{"formula": "Mn3Lu2Se6", "sg": "C222", "xc": "r2SCAN+rVV10", "largest atomic moment [μB]": 4.09, "magnetisation [T]": 0.21, "lead of parallel spins over the best other order [meV per magnetic atom]": -381}
{"formula": "CoMnP", "sg": "P-62m", "xc": "r²SCAN", "largest atomic moment [μB]": 3.15, "size of the spin polarisation at Fermi level [%]": 49, "lead of parallel spins over the best other order [meV per magnetic atom]": 8.5}
{"formula": "FeNaF4", "sg": "I41/a", "xc": "r2SCAN+U", "largest atomic moment [μB]": 3.94, "magnetisation [T]": 0.00, "lead of parallel spins over the best other order [meV per magnetic atom]": -10.3}
{"formula": "Pd5Ti6As6", "sg": "Amm2", "xc": "r²SCAN", "largest atomic moment [μB]": 0.74, "magnetisation [T]": 0.00, "size of the spin polarisation at Fermi level [%]": 0.0, "lead of parallel spins over the best other order [meV per magnetic atom]": -27}